DFT results

formula, system, method, remark, "log10 of the net rate per site in s⁻¹ at 150 °C, ignoring competing reactions", "log10 of the net rate per site in s⁻¹ at 250 °C, ignoring competing reactions", "log10 of the net rate per site in s⁻¹ at 350 °C, ignoring competing reactions"
"bare NiSi(010), in the setting Pnma, whose b is the shortest axis", "reaction [C6H5N]H* + Hf(NMe2)4 → [C6H5N]Hf(NMe2)3* + HNMe2 (Hf(NMe2)4 = tetrakis(dimethylamido)hafnium) at a full inhibitor layer of aniline (bound by aniline → C6H6N* + H*; 2.7 per nm²), less one molecule per cell,, 1.13 nm² cell, gas at 10 Pa", transition-state theory on rev-vdW-DF2//r2SCAN+rVV10, not checked against measurements; the slab has a lower form; with estimated vibrations, -2.6, -3.5, -4.0